Calculations on Hf(NMe2)4 adsorbed on Ru(0001), with a full layer of H in fcc hollows (undissociated, 0.99 molecules/nm²) with rev-vdW-DF2 (remark: not checked against measurements; partly dissociated, with a bond stretched by over 18%; a bond of the surface opens) yield an adsorption energy (negative if bound) of -1.32 eV.

With ωB97M-V//r²SCAN+rVV10, we obtain for tricarbonyl(2,3-dimethylbutadiene)ruthenium adsorbed on β-Si3N4(0001) with 6.0 F and 6.0 NH per nm² (undissociated, 0.67 molecules/nm²) (remark: not checked against measurements) an adsorption energy (negative if bound) of -0.66 eV.

With RPBE-D3//r²SCAN+rVV10, we obtain for vinyltrimethylsilane adsorbed on hydroxylated α-Al2O3(0001), with 15.3 bridging OH per nm² (undissociated, 0.73 molecules/nm²) (remark: not checked against measurements) an adsorption energy (negative if bound) of -0.66 eV.

With CCSD(T)-corrected RPA+rSE//r²SCAN+rVV10, we obtain for AlMe3 adsorbed on α-quartz SiO2(0001) with 9.7 geminal silanols per nm² (coverage 0.70 per nm², intact) (remark: not checked against measurements; counts from the monomer, though the vapour can be largely dimers) an adsorption energy (negative if bound) of -0.89 eV.

Calculations on PH3/aminated m-HfO2(001) (3.8 μ-NH2 and 3.8 μ-OH per nm²) (undissociated, 0.95 molecules/nm²) with RPBE-D3//r²SCAN+rVV10 (remark: not checked against measurements; the surface is metastable, as it has a lower form) yield an adsorption energy (negative if bound) of -0.39 eV.

Calculations on C2H2 adsorbed on Si-terminated tetragonal WSi2(112) with RPBE//rev-vdW-DF2 (remark: the same calculation in rev-vdW-DF2 missed its lab check) yield an adsorption energy (negative if bound) of -1.59 eV and a formation energy (against CH4(g) and H2(g)) of 2.95 eV.

Calculations on EtCOOH adsorbed on bare NiAl(110) (coverage 1.08 per nm², intact) with r²SCAN+rVV10 (remark: this method missed its lab check) yield an adsorption energy (negative if bound) of -1.01 eV.

Calculations on acetic acid adsorbed on Si(100)-(2×1), with one NH2 and one H on each dimer, and every NH2 on the same side of the row (coverage 0.85 per nm², intact) with rev-vdW-DF2//r²SCAN+rVV10 (remark: not checked against measurements; at best metastable, as a reacted form is lower in r2SCAN+rVV10) yield an adsorption energy (negative if bound) of -0.70 eV.

Calculations on SnCl4 adsorbed on Ir(111)-(2×2)-O with 0.25 ML O in fcc hollows (undissociated, 0.98 molecules/nm²) with vdW-DF2 (remark: not checked against measurements; at best metastable, as a reacted form is lower in r2SCAN+rVV10) yield an adsorption energy (negative if bound) of -1.66 eV.

Calculations on NO on an isolated monolayer of MoS2 (undissociated, 0.72 molecules/nm²) with HSE06-D3//r²SCAN+rVV10 (remark: not checked against measurements) yield an adsorption energy (negative if bound) of -0.14 eV.

Calculations on Mo(111) with adsorbed MoOI2 with optB88-vdW//rev-vdW-DF2 (remark: the same calculation in rev-vdW-DF2 missed its lab check; a bond is so stretched that an adsorbate may be little more than its pieces) yield an adsorption energy (negative if bound) of -7.16 eV and a formation energy (against Mo(s), HI(g), H2O(g) and H2(g)) of -6.50 eV.

With HSE06-D3//r²SCAN+rVV10, we obtain for AlMe2Cl adsorbed on fluorinated anatase TiO2(001), with 4.7 terminal F per nm² (undissociated, 0.78 molecules/nm²) (remark: not checked against measurements; the real surface's reconstruction is left out; counts from the monomer, though the vapour can be largely dimers) an adsorption energy (negative if bound) of -1.55 eV.

Calculations on SiH(NMe2)3 adsorbed on bare RuAl(110) (undissociated, 1.00 molecules/nm²) with r²SCAN+rVV10 (remark: this method missed its lab check; at best metastable, as a reacted form is lower in r2SCAN+rVV10) yield an adsorption energy (negative if bound) of -1.62 eV.

Calculations on Zr(NMe2)4 adsorbed on fluorinated monoclinic ZrO2(-111), with 18.0 F per nm² (undissociated, 0.75 molecules/nm²) with ωB97M-V//r²SCAN+rVV10 (remark: not checked against measurements; the surface is metastable, as it has a lower form; a bond of the surface opens) yield an adsorption energy (negative if bound) of -2.81 eV.

With optB88-vdW//rev-vdW-DF2, we obtain for Al(CH3)ClF/γ-TiAl(110) (Al-terminated) (remark: the same calculation in rev-vdW-DF2 missed its lab check) an adsorption energy (negative if bound) of -1.82 eV and a formation energy (against Al(s), CH4(g), HCl(g), HF(g) and H2(g)) of -3.88 eV.

Calculations on Cu(111) with adsorbed N2H4 with r²SCAN+rVV10//rev-vdW-DF2 (remark: the same calculation in rev-vdW-DF2 missed its lab check) yield an adsorption energy (negative if bound) of -0.99 eV and a formation energy (against NH3(g) and H2(g)) of 1.06 eV.